| compound | space group | system | theory | result |
|---|---|---|---|---|
| MoRu$_{5}$Co | P3m1 | - | DFT-PBEsol | lattice constant a 2.689 Å; lattice constant c 29.55 Å |
| Ga$_{6}$As$_{5}$Sb | P3m1 | In on the Ga site (In$_\text{Ga}$) (site 2 of 6), substitution level 1/18 | DFT (r2SCAN) | lattice constant a 4.081 Å; lattice constant c 20.01 Å; mean distance from the doped site to its 4 nearest neighbours 2.616 Å; change in volume per atom 1.395 % |
| ordered InP$_{0.5}$As$_{0.5}$ | Pmn2$_{1}$ | Ge on the In site (Ge$_\text{In}$) (next to 4 As), substitution level 1/16 | DFT (r2SCAN) | lattice constant a 4.237 Å; lattice constant b 17.11 Å; lattice constant c 5.961 Å; mean distance from the doped site to its 4 nearest neighbours 2.515 Å; change in volume per atom -0.265 % |
| Cu$_{3}$Sn | P6$_{3}$/mmc | Zr on the Sn site (Zr$_\text{Sn}$), substitution level 1/6 | DFT (r2SCAN) | lattice constant a 5.527 Å; lattice constant c 4.265 Å; mean distance from the doped site to its 12 nearest neighbours 2.773 Å; change in volume per atom 0.454 % |